Computed values

Q: What does ωB97M-V//r2SCAN+rVV10 give for the reaction C2H3O2* + H2O → AcOH + OH* at a full inhibitor layer of acetic acid (bound by AcOH + OH* → C2H3O2* + H2O; 4.1 per nm²) on a-TiO2 (4.1 OH/nm²) (1.46 nm² cell) (remark: r2SCAN+rVV10 missed its lab check on layers' densities and losses; one patch of a glass that a learned potential made)?
A: The transition-state energy referenced to the reactants at infinite separation is -0.53 eV, the reaction energy to the adsorbed products, relative to the separated reactants is -0.66 eV, the reaction energy from the separated reactants to the separated products is 0.66 eV and the by-product desorption energy is 1.32 eV.

Q: What does r2SCAN+rVV10 with HSE06 band edges give for Al on Ge's site in Ge4Se3S (P-1) (an ordered alloy, on the 2i site with 1 S + 2 Se neighbours at a mean 2.53 Å) (remark: this method missed its lab check)?
A: The upper limit of the stable charge-state range is 1 e and the lowest stable charge state is -1 e.

Task: estimate the r2SCAN ΔSCF on r2SCAN+rVV10 geometries result for an F atom (bonded to Mo, and to 2 Ti of the surface) of intact adsorbed MoF6 on TiSi2(001) (Strukturbericht C54, clean surface) (coverage 0.64 per nm²) (remark: its lab check passed, but had no case like this; the thin slab distorts; the surface is metastable, as it has a lower form; partly dissociated, with a bond stretched by over 18%; at best metastable, as a reacted form is lower; a bond of the surface opens).
Answer: BE(F 1s) relative to the Fermi edge with single-line experimental calibration 685.29 eV

Q: What does B2GP-PLYP-D3(BJ)//ωB97X-D3(BJ) give for the reaction Ni(CO)3(PH3)(g) → Ni(CO)3(g) + PH3(g) (remark: not checked against measurements)?
A: The BDE(0 K) is 1.48 eV.

Task: estimate the HISS result for Pd incorporated on the Si sublattice (Pd_Si) in 4H-SiC (P6_3mc, no. 186) (on the hexagonal site of Si, net spin 0 μB at charge +2 and 1 μB at charge +1) (remark: such values missed their lab check).
Answer: vertical luminescence energy for conduction-band electron capture, initial defect charge +2 2.90 eV, optical ionization energy (vertical) for electron detrapping from charge +1 3.53 eV, vertical emission energy for radiative hole capture at charge state +1 0.15 eV and vertical photoionization energy for hole emission from charge state +2 0.78 eV

Q: What does harmonic transition-state theory on rev-vdW-DF2 give for the reaction Ni(acac)* + H* → Ni* + Hacac* on Al/Ni-terminated NiAl(110) (Hacac: acetylacetone (enol), acac: acetylacetonate) (remark: this method missed its lab check on barriers; the saddle is only one stage's, and another may be higher; DFT didn't follow the whole path)?
A: The log₁₀(k_1/s⁻¹), forward step, per site with θ = 1 for each adsorbed reactant, T = 200 °C is -2.5, the log₁₀(k_1/s⁻¹), forward step, per site with θ = 1 for each adsorbed reactant, T = 300 °C is 0.2, the log₁₀(k_1/s⁻¹), forward step, per site with θ = 1 for each adsorbed reactant, T = 400 °C is 2.1 and the log10 of the site-normalized backward rate constant in s⁻¹ at unit coverages, 300 °C is 12.4.

Task: estimate the DFT-LDA result for the AbA BcB AbA CaC AbA polytype of 5-layer WSe2 (sites lettered from the bottom, anions in capitals) (remark: not checked against measurements).
Answer: VBM energy with the top-side vacuum level set to zero -5.050 eV and conduction-band minimum (CBM) measured from the upper-surface vacuum level -4.090 eV

Task: estimate the r2SCAN+rVV10 with HSE06 band edges result for interstitial P in monoclinic As2Se3 (P21/c) (in the growth that favours it most, with chemical potentials relative to the elements of 0 eV for P) (remark: a lower state may be missing; not checked against measurements).
Answer: formation energy at the VBM for charge state -3 5.90 eV and formation energy (E_F = E_g/2) 1.49 eV

Task: estimate the r2SCAN ΔSCF on r2SCAN+rVV10 geometries result for a C atom (bonded to H and 2 O, and to Ru of the surface) of intact adsorbed HCOOH on clean (110) surface of RuAl (coverage 1.00 per nm²) (remark: not checked against measurements; at best metastable, as a reacted form is lower).
Answer: C 1s CLS after adding the surface's pre-adsorption work function (ref. C bonded to H and 2 O in HCOOH gas) -4.39 eV, initial-state part of the C 1s shift (relative to C bonded to H and 2 O in gaseous HCOOH, after adding the adsorbate-free surface's work function) 0.11 eV and final-state (screening) part of the C 1s shift (relative to C bonded to H and 2 O in gaseous HCOOH, after adding the adsorbate-free surface's work function) -4.50 eV

Q: What does transition-state theory on optB88-vdW//r2SCAN+rVV10 give for the reaction O-H* + Hf(MeCp)2Me2 → O-Hf(MeCp)2Me* + CH4 (Hf(MeCp)2Me2 = dimethylbis(methylcyclopentadienyl)hafnium) at a full inhibitor layer of (dimethylamino)trimethylsilane (bound by SiMe3(NMe2) + H* → SiC3H9* + C2H7N; 2.5 per nm²), less one molecule per cell, on a-HfO2 (6.7 OH/nm²) (1.19 nm² cell, gas at 10 Pa) (remark: not checked against measurements; one patch of a glass that a learned potential made; with estimated vibrations)?
A: The Arrhenius E_a of the reaction from the adsorbed state at 250 °C is 1.40 eV, the log10 of the rate constant from the adsorbed state in s⁻¹ at 250 °C is -1.9 and the log10 of the reactive uptake coefficient at 250 °C is -8.6.

Q: What does r2SCAN-D4//ωB97X-D3(BJ) give for gaseous WO(OH) (name: hydroxooxotungsten) (remark: the doublet is spin-contaminated, so the true gap may differ much)?
A: The ΔE_elec (doublet − quartet) is 0.28 eV.

Task: estimate the r2SCAN+rVV10 result for the etch step (*Si)2GeCl2 → the surface without it + GeCl2(g) (GeCl2 leaving; once the site has reacted with 1 Cl2; Ge in place of the reacting Si atom) on dimer-reconstructed Si(100)-(2×1) surface with each dimer atom capped by one Cl (1.18 nm² cell) (remark: includes the strain of a crowded layer).
Answer: zero-point-energy contribution to the activation barrier -0.03 eV and ZPE(separated products) − ZPE(reactants) -0.08 eV

Task: estimate the transition-state theory on PBE0-D3(BJ) result for the gas-phase reaction Ge(dmamp)2 + NH3 → Ge(NH2)(dmamp) + Hdmamp (dmamp: 1-dimethylamino-2-methyl-2-propoxo) (remark: not checked against measurements; the barrier from the reactants' complex may be much higher).
Answer: log10 of the pseudo-first-order rate coefficient (s⁻¹) at 200 °C under 100 Pa of the co-reactant -6.3, log10 of the pseudo-first-order rate coefficient (s⁻¹) at 300 °C under 100 Pa of the co-reactant -4.8 and log10 of the pseudo-first-order rate coefficient (s⁻¹) at 400 °C under 100 Pa of the co-reactant -3.7

Task: estimate the r2SCAN+rVV10 result for the reaction MoCl5 → MoCl4* + Cl* at a full inhibitor layer of butyltrihydroxysilane (bound by Si(nBu)(OH)3 → SiC4H11O3* + ½ H2; 5.6 per nm²) on bare TiN(100) slab (1.78 nm² cell) (remark: not checked against measurements; a surface atom is drawn up, over an unknown barrier; from a constrained structure, not a true saddle; the adsorbed precursor is ionized, so this holds only at about one per cell).
Answer: reaction barrier from the adsorbed state 4.94 eV

Q: What does ωB97M-V//ωB97X-D3(BJ) give for the unimolecular decomposition of gaseous As(SH)⁺ to SH⁺ and atomic arsenic (remark: not checked against measurements)?
A: The energy of dissociation at 0 K is 4.77 eV.

Q: What does rev-vdW-DF2//r2SCAN+rVV10 give for the etch step (*CH2)(*O)2SiF + HF(g) + H2O(g) → (*CH2)(*O)SiF2 + *OH + H2O(g) (HF breaking the Si-O back bond, with H2O as the proton's relay; CH2 in place of one of the site's O neighbours) on SiO2(101) surface in the α-cristobalite phase with a silanol number of 4.9 OH/nm² (single silanols) (1.63 nm² cell) (remark: not checked against measurements; a better way to the gas may need less)?
A: The desorption energy of the gas-phase product is 0.50 eV.

Task: estimate the r2SCAN+rVV10 result for the etch step (*Ge)(*GeH)2GeF + HCl(g) → (*Ge)(*GeH)GeClF + *GeH2 (HCl breaking the Ge-Ge chain bond) on Ge(110):H (1 H per top Ge) (1.36 nm² cell) (remark: its k-points omit Γ, so the gap may be too wide).
Answer: calculated band gap of the thin slab before the reaction step, including surface states 2.13 eV, calculated energy gap E_g of the thin slab with its surface states at the transition state 1.52 eV and calculated E_g of the thin slab with adsorbed products, surface states included 1.94 eV

Task: estimate the ωB97M-V/SMD//B3LYP-D4 result for the breaking of the Ge-H bond by aqueous HF2⁻ in germanium modeled as the cluster Ge(GeH3)2F-H (3 further explicit waters, etchant at 1 mol/L, associative path) (remark: this method missed its lab check; ωB97M-V's barriers for Ge and SiGe are far above those from measured etch rates).
Answer: maximum Gibbs energy rise from the reactants or any minimum to a later transition state at 25 °C 118.2 kJ/mol, log10 of the per-bond transition state theory rate in s⁻¹ at 25 °C in 1 M etchant -7.9 and log k_2 (Eyring, per bond, k_2 in M⁻¹ s⁻¹, 25 °C, infinite dilution) -7.9

Q: What does ωB97M-V//ωB97X-D3(BJ) give for the gas-phase dissociation Zr(CH2Ph)Cl3⁺ (rearranged) → ZrCl3⁺ + CH2Ph (remark: not checked against measurements)?
A: The energy of dissociation at 0 K is 3.03 eV.

Q: What does HSE06 on r2SCAN geometries give for an O atom (neighbours Ga at 1.87 Å (which has 4 O), Zn at 2.04 Å (3 O), Zn at 2.06 Å (4 O), In at 2.18 Å (6 O); 2.69 Å from the defect) at interstitial H (charge -1; as H on metal; nearest metals Zn at 1.6 Å, Zn at 2.0 Å, In at 2.7 Å, Ga at 2.8 Å and Zn at 3.1 Å) in InGaZnO4 quenched into the amorphous state at 270 K ps⁻¹ (remark: such values missed their lab check; a learned potential made the glass; usually not the lowest form at this charge; includes a lasting rearrangement of the glass)?
A: The ¹⁷O C_Q is 3.63 MHz and the η (EFG) is 0.48.

Task: estimate the r2SCAN+rVV10//rev-vdW-DF2 result for SiH3N(C(CH3)(NCH3))(CH3) adsorbed on Ni/Si-terminated NiSi(111) (remark: the same calculation in rev-vdW-DF2 missed its lab check on binding energies; some starts fell apart, so it may be short-lived).
Answer: free energy of adsorption with harmonic vibrational contributions at 200 °C and 10 Pa -1.04 eV, free energy of adsorption with harmonic vibrational contributions at 300 °C and 10 Pa -0.69 eV and free energy of adsorption with harmonic vibrational contributions at 400 °C and 10 Pa -0.34 eV

Task: estimate the rev-vdW-DF2 with spin-orbit coupling result for an R-type MoSe2/WSe2 heterobilayer (MoSe2 on top) with AbA CaC stacking (sites lettered from the bottom, anions in capitals, strained to a common lattice, doped by two symmetric gates, carriers at 300 K, atoms held fixed) (remark: not checked against measurements; rough if the carriers fill a light pocket).
Answer: Fermi level relative to the valence band maximum at a hole density of 3×10¹³ cm⁻² -105 meV, Fermi level relative to the valence band maximum at a hole density of 1×10¹³ cm⁻² -51 meV, Fermi level relative to the valence band maximum at a hole density of 0.3×10¹³ cm⁻² -1 meV, Fermi energy minus conduction-band-edge energy for a 2D electron concentration of 0.3×10¹³ cm⁻² -54 meV, Fermi energy minus conduction-band-edge energy for a 2D electron concentration of 1×10¹³ cm⁻² -19 meV and Fermi energy minus conduction-band-edge energy for a 2D electron concentration of 3×10¹³ cm⁻² 20 meV

Task: estimate the rev-vdW-DF2 result for atomic I adsorbed on Si-terminated PtSi(011) (axes b < a < c) precovered with 6.3 Cl per nm² (1.58 nm² cell) (remark: the surface itself rearranges).
Answer: nearest-neighbour I_ads–Si_surf distance 2.65 Å and nearest-neighbour I_ads–Pt_surf distance 2.84 Å

Task: estimate the r2SCAN+rVV10 result for a single Ru adatom on Ru(0001) with Ta in a quarter of its top layer (remark: not checked against measurements; functionals disagree on its spin; the added element's arrangement is assumed).
Answer: ΔE_hop, easy direction 0.537 eV